First-principles data

DFT-r2SCAN predicts that a neutral Sn-on-Ti antisite (next to 1 Sn and 11 Ti) in Ti8Sn (space group I4/mmm) (27-atom cell) has an electronic DOS in a window of about ±0.4 eV centered on the Fermi energy of 1.152 states/eV per atom.

DFT (LDA) gives the (001) surface of In2GaAlSe6 (space group C2/c) (10.5 Å film) (remark: doubtful: it includes the strain energy of another functional's geometry) a γ_surf of 0.43 J/m2.

DFT-r2SCAN predicts that a substitutional Ti impurity at the Nb site (Ti_Nb) (14-fold site) in trigonal ordered Ta0.5Nb0.5W1.75Mo0.25 (space group P3m1, no. 156) (substitution level 1/6) has a unit-cell edge length a of 4.530 angstrom, a c-axis length of 11.07 angstrom, a mean distance between the dopant and its 14 nearest neighbours of 2.951 angstrom and a volume change per atom of -0.385 %.

DFT-r2SCAN predicts that orthorhombic Rh5CoMo2 (space group Amm2, no. 38) has a net spin moment of 0.21 μB per atom.

rMS-RPBEl gives neutral Ge on the Pt site (Ge_Pt) (next to 12 Pt) in cubic Pt7Ge (space group Fm-3m, no. 225) (32-atom cell, Pt-rich growth conditions) a defect formation energy of 0.62 eV.

DFT-r2SCAN gives the (10-10) surface plane of hexagonal Al2Pt3Sc (space group P6_3/mmc, no. 194) (d_slab = 7.4 Å) an electron work function of 4.53 eV.

HISS predicts that F substituting for O in CrSnO2 (space group R-3m) (1 in 14) (remark: doubtful) has an electronic DOS in a window of about ±0.4 eV centered on the Fermi energy of 0.118 states/eV per atom.

PBEsol+SOC gives the (10-10) surface plane of hexagonal PbHgEu (space group P6_3mc, no. 186) (d_slab = 4.3 Å) a net spin moment of 2.41 μB per atom.

DFT-HSE06 predicts that rhombohedral NiLaO3 has a near-EF spin polarization of 100 %.

DFT-HSE06 gives a substitutional As impurity at the Te site (As_Te) (site 2 of 3) in monoclinic Zn2HgTe3 (space group Cc, no. 9) (As doping level: 5.56%) a calculated max. energy gap near EF of 1.306 eV and a calculated occupied-unoccupied gap of 0.000 eV.

HISS+SOC gives the (110) surface plane of half-Heusler IrTiAs (space group F-43m, no. 216) (d_slab = 8.3 Å) a calculated min. direct gap of 0.716 eV.

PET-MAD-S 1.6 (machine-learned potential) gives the (010) surface plane of monoclinic Tl5F3Br2 (space group C2/m, no. 12) (d_slab = 6.4 Å) a γ_surf of 0.15 J/m2.